We ran HSE06 on Cu at the Au position in BaAgAuS2 [C2/m, monoclinic] (1 out of 6) (remark: doubtful: it includes the strain energy of another functional's geometry) and found that its substitution energy is -0.31 eV. When In at the Ti position in alpha-TiAu (1 out of 16) is calculated with MACE-MPA-0 (machine-learned potential), the substitution energy is 0.96 eV.